Simulation summary

Compound & Symmetry & System & Method & Remark & Result \\
\hline
intermetallic HfIr₃ & Pm-3m, No. 221 & - & revPBE & - & C44 200.7 GPa; VRH Poisson's ratio 0.263; longitudinal sound velocity vl (polycrystalline) 4.860 km s⁻¹; polycrystalline shear wave velocity 2.755 km s⁻¹; Debye temperature from elastic constants 363.6 K \\
H2ZnSO5 & P-1 & - & HSE06@PBE & - & computed direct band gap 6.552 eV \\
SnGeS₂ & Cmc2₁, No. 36 & - & vdW-DF-cx & - & me* 0.33 m_e \\
zirconium titanium oxide ZrTiO₄ & Cmmm, No. 65 & biaxial ε∥ = +1%, (001) plane & PBEsol & - & harmonic average of the effective mass of holes over crystal directions 2.204 m_e; strain energy per atom 2.259 meV/atom; average in-plane normal stress (+ tensile, − compressive) 3.457 GPa \\
lutetium indium aluminum arsenide LuInAl₂As₄ & P4/mmm, No. 123 & - & PET-OMAD-S (machine-learned potential) & without LO-TO splitting & highest Γ-point phonon frequency 208 cm⁻¹ \\
strontium niobium titanium oxide Sr₂NbTiO₆ & I4/m, No. 87 & - & PBEsol & - & D_calc 5.545 g/cm^3; mean nearest-neighbour distance 2.108 Å; cell length a 5.574 Å; lattice parameter c 7.942 Å; average distance from the Nb site to its 6 nearest neighbors 1.997 Å \\
Ta₁₀Ge₃Si₃ & Fmm2, No. 42 & uniaxial strain ∥ [100]: +2.4% & PBE & - & V/N 17 Å³/atom \\
BiAlPAs & P3m1 & - & PBEsol & - & enthalpy of formation 0.0 eV atom⁻¹ \\
tungsten molybdenum rhenium selenide WMo₂ReSe₈ & Pmm2, No. 25 & biaxial ε∥ = -2%, (010) plane & optB88-vdW & - & V/N 21 Å³/atom \\
strontium calcium titanium oxide SrCaTi₂O₆ & I-42m, No. 121 & biaxial ε∥ = -4.5%, (001) plane & PBEsol & - & computed energy band gap 2.4 eV \\
Sn₂GeSiO₈ & R3m, No. 160 & - & PBEsol & - & V/N 24 Å³/atom \\
cadmium zinc sulfide Cd₃ZnS₄ & P-43m, No. 215 & biaxial ε∥ = +1%, (001) plane & PBE+D3 & - & computed direct band gap 1.419 eV \\
tantalum titanium tungsten carbide TaTiWC₃ & Imm2, No. 44 & - & MACE-MPA-0 (machine-learned potential) & - & bulk modulus 338 GPa \\
MoNbSe₃Te & P3m1, No. 156 & +2% equibiaxial strain in (0001), other strain components zero & LDA & - & DOS near EF (about ±0.2 eV) 0.551 states/eV per atom \\
beta-NaS & P6₃/mmc, No. 194 & +3% equibiaxial strain in (11-20), other strain components zero & SCAN & - & me* 0.52 m_e \\
Al₂SnGeO₆ & R3, No. 146 & +2.4% equibiaxial strain in (0001), other strain components zero & PBE0@PBE & - & computed direct band gap 3.526 eV \\